α-Ge, Fe substitutional by r2SCAN with HSE06 band edges (remark: an unsure finite-size correction; spin-orbit coupling matters here, and is left out; less sure for a partly filled d or f shell; this method missed its lab check) -> transition level above valence band (0/-1) 0.22 eV, transition level below conduction band (0/-1) 0.54 eV [lab value: Ge (Fd-3m): defect level above the valence band 0.345 eV (for Fe, acceptor -/0, substitutional, DLTS), defect level below the conduction band 0.27 eV (for Fe, acceptor)]
Mo(110)-(2×1) with 0.5 ML of O in threefold hollow sites, Cl atom (in Cl2HSi; bonded to Si; one of 2 alike) of reacted SiHCl3 (split into Cl2HSi (on O) and Cl (on Mo)), adsorbed at a surface density of 0.89 × 10¹⁴ per cm² by r2SCAN on r2SCAN+rVV10 geometries (remark: other products may be lower) -> Bader charge of Cl (ground state) -0.74 e, Bader charge of Cl (with the core hole, counting its charge) -0.03 e, adsorbate's gain of Bader electrons with the core hole (which overstates the charge transfer) 0.36, range of the initial-state Cl 2p3/2 shifts over the like atoms (highest less lowest) 0.06 eV
MoSi₂ [I4/mmm], C11b structure, uniaxial strain perpendicular to (110), in-plane lattice parameters fixed by DFT (r2SCAN) -> stiffness of the softest long-wavelength acoustic wave (at 6% tensile strain) 128.6 GPa, stiffness of the softest long-wavelength acoustic wave (at 9% tensile strain) 114.6 GPa
Ru(0001), with a quarter layer of O in hcp hollows (2×2), C atom (bonded to 3 H and In; one of 3 alike) of intact adsorbed InMe3, coverage 0.99 per nm² by r2SCAN ΔSCF on r2SCAN+rVV10 geometries (remark: its lab check passed, but had no case like this; at best metastable, as a reacted form is lower) -> core-level C 1s binding energy (from the Fermi level, calibrated to one measured line) 282.54 eV